Calculated properties

Crystal & Space group & Case & Method & Remark & Result \\
\hline
Be₃Mn₄Si₃O₁₂Se & P-43n & at 600 K & r2SCAN+U & - & upper cut-off frequency enclosing 50% of the integrated spectral thermal conductivity κ(ω) 51 cm-1; upper cut-off frequency enclosing 90% of the integrated spectral thermal conductivity κ(ω) 152 cm-1 \\
CsNaTiO₃ & Cmcm & - & r2SCAN meta-GGA & - & enthalpy of formation -2.64 eV/atom \\
L12 VRh₃ & - & at 600 K & r2SCAN meta-GGA & metallic, and in good metals electrons carry most of the heat; by r2SCAN, their part is 70 W/(m K) at 300 K; the lattice part leaves out scattering by electrons, so may be too high & κ_lat 7.1 W m⁻¹ K⁻¹; isotopically pure lattice thermal conductivity 7.1 W m⁻¹ K⁻¹; lattice thermal conductivity including grain-boundary scattering (100 nm grains) 6.4 W m⁻¹ K⁻¹; phononic thermal diffusivity 2.4 mm²/s; volumetric specific heat at constant volume 3.03 MJ/(m³ K); heat-capacity-weighted anharmonic linewidth (% of frequency) 1.8 \\
cobalt dioxide & C2/m & - & r2SCAN+U+rVV10 & without LO-TO splitting & top zone-centre optical mode 614 cm-1 \\
bismuth sulfide & R-3c & - & r2SCAN+rVV10 & - & maximum phonon wavenumber 296 cm-1; phonon band center 140 cm-1; Debye temperature from the first moment of the phonon density of states 268 K; largest phonon DOS gap 0 cm-1; E_ZPE 26.0 meV per atom; mass-specific isochoric heat capacity at 298 K 0.231 kJ/(kg K) \\
CaIr₂B₂ & Fddd & - & r2SCAN with spin–orbit coupling & The undoped crystal's own electrons and holes change the coefficient by 10 μV/K or more up to 10²¹ per cm³ at 300 K, up to 10²¹ at 600 K and up to 10²¹ at 900 K, and the second set's often at heavier doping and lower temperature too. Those values hang on the overlap, and on giving electrons and holes the same relaxation time. r2SCAN can close a real gap. HSE06 gives these bands no gap & undoped a-axis Seebeck coefficient at 300 K -10 μV K⁻¹; undoped a-axis Seebeck coefficient at 600 K -19 μV K⁻¹; undoped a-axis Seebeck coefficient at 900 K -30 μV K⁻¹; Seebeck coefficient S_b of the undoped material at 300 K 11 μV K⁻¹; Seebeck coefficient S_b of the undoped material at 600 K 24 μV K⁻¹; Seebeck coefficient S_b of the undoped material at 900 K 34 μV K⁻¹ \\
Y4PtGa12 & Im-3m & - & PBEsol with spin–orbit coupling & - & room-temperature resistivity 29.0 micro-ohm cm \\
aluminogermanate sodalite Na₄Al₃Ge₃O₁₂I & - & - & r2SCAN meta-GGA & - & mean Na on-site force constant 50 N/m; mean Al on-site force constant 466 N/m; mean Ge on-site force constant 637 N/m; mean O on-site force constant 302 N/m; mean I on-site force constant 30 N/m \\
selenium monosulfide & P1 & - & r2SCAN with spin–orbit coupling & - & ratio of electrical conductivity to relaxation time at 900 K without doping 0.00085 ×10¹⁸ per Ω m s \\
phosphenic fluoride & P2₁2₁2₁ & - & r2SCAN+rVV10 and r2SCAN & signs depend on the cell's orientation & piezoelectric matrix element e14 (stress-charge form) 0.00 C m⁻²; piezoelectric matrix element e25 (stress-charge form) 0.15 C m⁻²; piezoelectric matrix element e36 (stress-charge form) 0.03 C m⁻² \\
manganese(II) metaphosphate & C2/c & at 600 K & r2SCAN+U & - & upper cut-off frequency enclosing 50% of the integrated spectral thermal conductivity κ(ω) 138 cm-1; upper cut-off frequency enclosing 90% of the integrated spectral thermal conductivity κ(ω) 927 cm-1 \\
rynersonite (calcium metatantalate) & - & - & r2SCAN meta-GGA & - & Δa/a (%) per 1% ΔV/V 0.30; percent change in lattice parameter b per 1% change in volume 0.27; percentage change in lattice constant c for a volume change of 1% 0.43 \\
Ba₃SnO₄ & Pmn2₁ & - & r2SCAN meta-GGA & - & calculated direct gap E_g,dir with spin-orbit coupling included 2.99 eV \\
Sr₂Ag(BO₃)₂ & C2/m & - & r2SCAN meta-GGA & - & energy above the convex hull 13 meV per atom; E_coh 5.76 eV/atom; mass density 4.80 g/cm3 \\
Ca₃Mo₂O₇ & Cc & - & r2SCAN+U & - & vibrational free energy at 50 K 62 meV per atom; vibrational free energy at 100 K 60 meV per atom; vibrational free energy at 200 K 52 meV per atom; vibrational free energy at 298 K 36 meV per atom; vibrational free energy at 600 K -52 meV per atom; vibrational free energy at 1000 K -224 meV per atom \\
ordered Hg₀.₅Cd₀.₅O & R-3m & electrons & HSE06 with spin–orbit coupling & - & Seebeck coefficient α for a doping density of 1e+18/cm³ at 300 K -367 μV K⁻¹; Seebeck coefficient α for a doping density of 1e+19/cm³ at 300 K -180 μV K⁻¹; Seebeck coefficient α for a doping density of 1e+20/cm³ at 300 K -53 μV K⁻¹ \\
CaAl₄Te₇ & Pmn2₁ & at 600 K & r2SCAN+rVV10 & - & median mean free path of heat-carrying phonons 18 nm; median group speed of heat-conducting phonon modes 1.5 km/s; τ_median of heat-conducting phonons 11 ps \\
BaLaBiNiO₆ & P1 & - & r2SCAN+U and HSE06 & signs depend on the cell's orientation & piezoelectric matrix element d31 (strain-charge form) -1.7 pC/N; piezoelectric matrix element d32 (strain-charge form) 2.1 pC/N; piezoelectric matrix element d33 (strain-charge form) -0.9 pC/N; piezoelectric matrix element d34 (strain-charge form) 2.7 pC/N; piezoelectric matrix element d35 (strain-charge form) -4.3 pC/N; piezoelectric matrix element d36 (strain-charge form) -0.5 pC/N \\
gadolinium hafnate & C2/m & - & r2SCAN meta-GGA & - & volume 16.6 Å3/atom \\
C12A7 & I-4 & electrons & HSE06 with spin–orbit coupling & - & largest ratio of power factor to scattering time at 300 K 3.0 ×10¹⁰ W/(m K² s); largest ratio of power factor to scattering time at 600 K 8.2 ×10¹⁰ W/(m K² s); largest ratio of power factor to scattering time at 900 K 14 ×10¹⁰ W/(m K² s) \\
defect chalcopyrite cadmium gallium selenide & - & at 600 K & r2SCAN+rVV10 & - & upper cut-off frequency enclosing 50% of the integrated spectral thermal conductivity κ(ω) 32 cm-1; upper cut-off frequency enclosing 90% of the integrated spectral thermal conductivity κ(ω) 60 cm-1 \\
NaSr₃BiO₆ & R-3c & at 600 K & r2SCAN meta-GGA & - & 50% thermal conductivity accumulation frequency at 100 nm grain size 60 cm-1; 90% thermal conductivity accumulation frequency at 100 nm grain size 168 cm-1 \\
Ba₇In₂Se₆F₈ & C2/m & - & r2SCAN with spin–orbit coupling & - & ratio of electrical conductivity to relaxation time at 900 K without doping 0.00028 ×10¹⁸ per Ω m s \\
Ba(NH₃)₂(BH₄)₂ & Pnc2 & - & r2SCAN meta-GGA & - & refractive index for light polarized along the a axis 1.573; n_b 1.582; refractive index for light polarized along the c axis 1.581 \\